| compound | case | method | remark | result |
|---|---|---|---|---|
| InGaZnO4 (amorphous, bare surface) | C atom (bonded to H and 2 C, and to Zn of the surface; one of 2 alike) of adsorbed InCp (with a ligand detached from its metal), adsorbed at a surface density of 0.86 × 10¹⁴ per cm² | PBEsol ΔSCF on r2SCAN+rVV10 geometries | not checked against measurements; one small patch, and a learned potential made the glass; partly dissociated, with a bond stretched by over 18% | core-level C 1s binding-energy shift (relative to C bonded to H, 2 C and In in gaseous InCp) 0.01 eV |
| Ir(111)-(2×2)-O (θ = 1/4, fcc sites) | surface O atom (bonded to Ir, and to Mo of the adsorbate; 0.8 Å above the adsorbate-free surface's top heavy atom) beside intact adsorbed MoCl5, adsorbed at a surface density of 0.98 × 10¹⁴ per cm² | r2SCAN+rVV10 | may be in another magnetic state; at best metastable, as a reacted form is lower; a bond of the surface opens | bond length O-Ir 1.97 Å; bond length O-Mo (to the adsorbate) 1.76 Å |